PET-OMat-S (machine-learned potential) predicts that In2Ga2As2PSb (Cmm2) has a polycrystalline longitudinal sound velocity of 4.216 km s⁻¹, an isotropic aggregate VS of 2.396 km s⁻¹ and a Debye temperature from elastic wave velocities of 263.0 K.
PET-OMat-S (machine-learned potential) predicts that RuNiZnGa (F-43m) has a polycrystalline longitudinal sound velocity of 5.324 km s⁻¹, an isotropic aggregate VS of 2.711 km s⁻¹ and a Debye temperature from elastic wave velocities of 384.1 K.
HISS predicts that CaAg2SiSe2S2 (C2) has a polycrystalline longitudinal sound velocity of 3.452 km s⁻¹, an isotropic aggregate VS of 1.619 km s⁻¹ and a Debye temperature from elastic wave velocities of 190.7 K.
PET-OMAD-S (machine-learned potential) gives cubic Cu₂GaMg (Fm3̄m) a polycrystalline longitudinal sound velocity of 4.338 km s⁻¹, an isotropic aggregate VS of 1.937 km s⁻¹ and a Debye temperature from elastic wave velocities of 272.2 K.
DFT-PBEsol gives tetragonal GaInTe₅ (I4̄) a polycrystalline longitudinal sound velocity of 2.665 km s⁻¹, an isotropic aggregate VS of 1.664 km s⁻¹ and a Debye temperature from elastic wave velocities of 172.5 K.
DFT-PBEsol predicts that orthorhombic Hf₂Mo₃Ta (Cmm2) has a polycrystalline longitudinal sound velocity of 4.488 km s⁻¹, an isotropic aggregate VS of 2.180 km s⁻¹ and a Debye temperature from elastic wave velocities of 281.6 K.
PET-OMAD-S (machine-learned potential) gives monoclinic CGe₂Si₄Sn (Cm) a polycrystalline longitudinal sound velocity of 5.940 km s⁻¹, an isotropic aggregate VS of 3.289 km s⁻¹ and a Debye temperature from elastic wave velocities of 409.1 K.
PET-OMAD-S (machine-learned potential) predicts that cubic InOSc₃ (Pm3̄m) has a polycrystalline longitudinal sound velocity of 5.889 km s⁻¹, an isotropic aggregate VS of 3.401 km s⁻¹ and a Debye temperature from elastic wave velocities of 437.8 K.
PET-OMat-S (machine-learned potential) gives La3GaC (Pm-3m) a polycrystalline longitudinal sound velocity of 4.079 km s⁻¹, an isotropic aggregate VS of 2.359 km s⁻¹ and a Debye temperature from elastic wave velocities of 257.6 K.
DFT-PBEsol gives cubic InPdTi₆ (Pm3̄) a polycrystalline longitudinal sound velocity of 5.595 km s⁻¹, an isotropic aggregate VS of 2.845 km s⁻¹ and a Debye temperature from elastic wave velocities of 373.9 K.
DFT-PBEsol gives monoclinic Be₃Cd₂STe₄ (Cm) a polycrystalline longitudinal sound velocity of 4.050 km s⁻¹, an isotropic aggregate VS of 2.208 km s⁻¹ and a Debye temperature from elastic wave velocities of 252.9 K.
DFT-PBEsol predicts that monoclinic AlBInP₃ (Cm) has a polycrystalline longitudinal sound velocity of 6.712 km s⁻¹, an isotropic aggregate VS of 3.819 km s⁻¹ and a Debye temperature from elastic wave velocities of 478.8 K.
DFT-PBEsol gives cubic Ag₄InY (F4̄3m) a polycrystalline longitudinal sound velocity of 4.176 km s⁻¹, an isotropic aggregate VS of 2.194 km s⁻¹ and a Debye temperature from elastic wave velocities of 271.9 K.
DFT-PBEsol gives orthorhombic Al₄CaPb₂Pt₂Sr (Amm2) a polycrystalline longitudinal sound velocity of 3.832 km s⁻¹, an isotropic aggregate VS of 2.005 km s⁻¹ and a Debye temperature from elastic wave velocities of 238.1 K.
DFT-r2SCAN predicts that VNi2 (Cmcm) has a polycrystalline longitudinal sound velocity of 6.431 km s⁻¹, an isotropic aggregate VS of 3.221 km s⁻¹ and a Debye temperature from elastic wave velocities of 480.6 K.
DFT-PBEsol predicts that monoclinic BaS₂Se₄Sr₅ (Cm) has a polycrystalline longitudinal sound velocity of 4.371 km s⁻¹, an isotropic aggregate VS of 2.554 km s⁻¹ and a Debye temperature from elastic wave velocities of 272.8 K.